First-principles data

compound & space group & case & method & remark & result \\
\hline
the gas-phase protolysis RuF5 + CH3OH → Ru(CH3O)F4 + HF & - & - & transition-state theory with Eckart tunneling on r²SCAN-D4//ωB97X-D3(BJ) & the same calculation in ωB97M-V missed its lab check on rates; in ωB97M-V at 300 °C it's limited by collisions, so only an upper bound; overstated, as the saddle lies below the reactants & log10 k$_{HPL}$ at 100 °C (k in cm³/molecule/s) -9.4; log10 k$_{HPL}$ at 200 °C (k in cm³/molecule/s) -9.3; log10 k$_{HPL}$ at 300 °C (k in cm³/molecule/s) -9.3; log10 k$_{HPL}$ at 400 °C (k in cm³/molecule/s) -9.2 \\
HfZrO$_4$ & Pc & defect pair of a Si atom occupying a Hf lattice site and a Si atom occupying a Hf lattice site ($\mathrm{Si_{Hf}}$–$\mathrm{Si_{Hf}}$), ordered alloy, lowest-energy configuration for each charge state & DD-r²SCAN & not checked against measurements & relaxation volume ΔV$_{rel}$ of the 0 charge state -9.0 Å³; formation energy sensitivity to equibiaxial tensile strain in the (001) plane for the defect with charge 0, ∂E$_{form}$/∂ε -10 meV/%; strain coefficient of the formation energy for uniaxial stress along [100], tension positive, charge state q = 0 -114 meV/% \\
ZnTe & - & Ge atom occupying a Zn lattice site ($\mathrm{Ge_{Zn}}$), total spin moment of 1 μB in the +1 charge state and 0 μB in the 0 charge state & DD-r²SCAN & such barriers missed their lab check, and real ones can be far lower & height of the crossing point above the initial-state minimum in the configuration coordinate diagram, electron capture at q = +1 1.50 eV; Marcus barrier for conduction-band electron capture by the +1 charge state 1.63 eV; hole capture barrier E$_b$ (classical, CCD, initial charge state q = 0) 0.67 eV; non-radiative hole-capture barrier by Marcus theory, starting from charge state 0 0.44 eV \\
the reaction CO2* → CO* + O* on Si-terminated tetragonal MoSi2(112) precovered with 7.3 O per nm² & - & 1.24 nm² cell & harmonic transition-state theory on RPBE//rev-vdW-DF2 & the surface itself rearranges; the layer rearranges into a lower form than its reference; the layer has a lower arrangement that the search missed; counts from the reactant's rearranged layer; the top may be too high, as its layer is in a higher form than the reactant's; may include a further rebuilding of the surface; only an estimate, as no saddle converged & log₁₀ of the forward rate constant k$_f$ (s⁻¹) at 200 °C 0.1; log₁₀ of the forward rate constant k$_f$ (s⁻¹) at 300 °C 2.3; log₁₀ of the forward rate constant k$_f$ (s⁻¹) at 400 °C 3.9 \\
gaseous WO2(OH) & - & name: hydroxodioxotungsten & binary-encounter-Bethe (BEB) theory on G0W0 levels//ωB97X-D3(BJ) & not checked against measurements & total ionization cross section at an incident electron energy of 10 eV 0.0223 Å²; total ionization cross section at an incident electron energy of 12 eV 0.190 Å²; total ionization cross section at an incident electron energy of 15 eV 1.06 Å²; total ionization cross section at an incident electron energy of 20 eV 3.12 Å²; total ionization cross section at an incident electron energy of 30 eV 6.01 Å²; total ionization cross section at an incident electron energy of 50 eV 8.66 Å² \\
bare GaAs(110) slab & - & recoil ejection of Ga from the surface, Ga atom held by 3 Ga-As bonds to the surface, 0.66 Å below the outermost atom, recoil direction 25° from the outward normal with random open azimuth, 1.35 nm² cell, 0 K & r²SCAN molecular dynamics & not checked against measurements & estimated kinetic energy remaining in the outward motion of Ga once free of the surface, given a recoil of 6.752 eV 0.21 eV; estimated kinetic energy remaining in the outward motion of Ga once free of the surface, given a recoil of 7.209 eV 0.52 eV; estimated kinetic energy remaining in the outward motion of Ga once free of the surface, given a recoil of 9.239 eV 2.20 eV \\
reaction Ir(C2H4)2(acac)* → Ir(C2H4)(acac)* + C2H4* on Ir(100) & - & acac: acetylacetonate & r²SCAN+rVV10//rev-vdW-DF2 & this method puts whole depositions too far uphill & surface reaction energy ΔE, each adsorbate in its own cell -1.31 eV \\
amorphous In-Ga-Zn-O (In:Ga:Zn = 2:3:1) & - & Ga atom (bonded to 4 O; 3.28 Å from the defect) at interstitial H (charge +1; as a hydroxyl; nearest metals In at 2.5 Å, In at 2.6 Å, In at 2.8 Å, In at 2.9 Å and Ga at 3.1 Å) & DFT-r2SCAN & not checked against measurements; a learned potential made the glass; without the cell's charged background, about 0.2 eV higher per unit of positive charge; with the core hole its sign may differ & Ga 1s BE shift (initial state only) vs. mean Ga BE of the defect-free film 0.38 eV; Ga 1s BE shift (initial state only, same atom, defective minus pristine) 0.07 eV \\
the reaction CHCCHCHC* → CCHCHC* + CH* on Al-terminated Ni2Al3(10-11) & - & - & optB88-vdW//rev-vdW-DF2 & the same calculation in rev-vdW-DF2 missed its lab check & energy barrier for the surface reaction from the adsorbed initial state 1.40 eV \\
monoclinic HfO$_2$(-111), bare & - & reaction H2 → H* + H* (dissociative adsorption), A$_{cell}$ = 1.31 nm² & HSE06-D3(BJ)//r²SCAN+rVV10 & - & computed band gap of the thin slab before the reaction step (surface states included) 5.62 eV; highest occupied level of the slab relative to the vacuum level before the reaction -7.55 eV; lowest unoccupied energy level of the starting slab with respect to vacuum -1.94 eV; computed band gap E$_g$ of the thin slab with surface states at the transition-state geometry 5.15 eV; computed band gap of the thin slab with adsorbed products (surface states included) 4.48 eV \\
LaAlO$_3$ glass & - & one Ar atom, at rest in the lowest-energy site of one cell, centered 2.21 Å from the nearest atom of the pristine glass, shortest contact Ar–O 2.76 Å & r²SCAN+rVV10 & a learned potential made the glass; bonds of the glass change & highest harmonic eigenfrequency of the guest with the glass immobilised 190 cm^-1; harmonic vibrational frequency of the guest's 2nd highest mode with the glass atoms frozen 170 cm^-1; 3rd highest harmonic frequency of the guest (host atoms fixed) 160 cm^-1 \\
rhombohedral YOF & R-3m & Nb atom occupying an Y lattice site ($\mathrm{Nb_{Y}}$) & DD-RSH-CAM & - & no-phonon line energy for hole trapping by the defect in charge state +1 4.88 eV; lattice relaxation energy for hole capture by the +1 charge state 1.61 eV; mean energy of the phonons coupled to hole capture by a centre of charge +1 71 meV; lower-bound Huang-Rhys factor for capture of a hole by the defect with charge +1 22.8; classical nonradiative hole-trapping barrier (defect charge +1 before capture) 1.67 eV; emission peak energy for radiative hole capture in charge state +1 3.27 eV \\
rearranged form of bare β-Ga2O3(010), then modified (O replaced by 2 F: 0.7 per nm²) & - & recoil ejection of GaF from the surface, collective kick of the GaF unit (shared ligands in) along the surface normal, outward, 3 Ga–O and 1 F–Ga bonds to the surface, Ga at −0.53 Å relative to the highest atom, 1.37 nm² cell, 0 K & DFT-r2SCAN & - & mean Ga–O anchoring bond length, pre-kick 1.82 angstrom; F–Ga internuclear separation for the bond holding it to the surface before the recoil is applied 1.90 angstrom; d_Ga–F (intragroup, before kick) 2.10 angstrom; total QTAIM charge of the group prior to recoil 1.14 e; pre-kick Bader charge of the kicked Ga 1.88 e; average QTAIM charge of the Ga atoms directly bonded to it before the impulse 1.98 e \\
γ-InSe (R3m) with Cl on 3.12% of the Se sites (5.3×10²⁰ cm⁻³) & - & bulk layered crystal, periodic array of neutral dopants, site beside 3 In (in its layer's upper half, along z), at the undoped r2SCAN+rVV10 lattice, no spin-orbit coupling & r²SCAN on r²SCAN+rVV10 geometries & not checked against measurements; the sampled k-points may miss some valleys & Fermi level position above the CBM (pristine host, same electron density, compensating jellium) 0.770 eV \\
WS$_2$ monolayer supported on a polar α-In$_2$Se$_3$-like Al$_2$Se$_3$ monolayer & - & 2×2 overlayer on a (√3×√3)R30° polar substrate strained to fit, octahedral side up, substrate P↓ (away from WS$_2$) & optB86b-vdW & not checked against measurements; sensitive to the choice of valence shells & energy per unit area required to separate the layers 19.33 meV Å⁻²; d$_{int}$ (distance between the layers' facing atomic planes) 3.410 angstrom \\
amorphous In-Zn-O with In:Zn = 2:1 & - & O atom (bonded to 3 In and 1 Zn; 3.61 Å from the defect) at an O vacancy holding two H (charge 0; as two H on metals; the missing O was bonded to 1 In and 2 Zn; nearest metals Zn at 2.0 Å, In at 2.1 Å, Zn at 2.3 Å, In at 3.4 Å and In at 3.4 Å) & LAK on r²SCAN geometries & such values missed their lab check; a learned potential made the glass; the sign means little, as η is near 1 & ¹⁷O QCC (C_Q) -0.41 MHz \\